First-principles data

crystal & symmetry & system & functional & result \\
\hline
O'3-NaNiO2 & C2/m & +1.5% biaxial strain in the (001) plane & r²SCAN & longest Na–neighbour distance in the first coordination sphere 2.355 Å; strain perpendicular to the (001) plane -0.890 % \\
Na2H16SO12 & P-1 & +2.25% biaxial strain in the (001) plane & HSE06+D3 & longest Na–neighbour distance in the first coordination sphere 2.628 Å \\